Computed values

- CsAu3S2 [P-3m1]: r²SCAN+rVV10 magnetization M 0.00 μ_B/atom